Calculated properties

We ran DFT (r2SCAN) on an extra Sb atom in OSG (SiCOH) with a methyl group on every Si (q = -1, average of the lowest-energy sites of the cells) (remark: the glass is a bond-switching model) and found that its Bader charge on the Sb atom is -0.15 e and its total magnetisation is 0 μ_B.
When the dissociation of PCl₂(NCO)⁻ into PCl(NCO) and Cl⁻ in the gas phase is calculated with ωB97M-V//ωB97X-D3(BJ) (remark: not checked against measurements), the D(0 K) is 1.12 eV.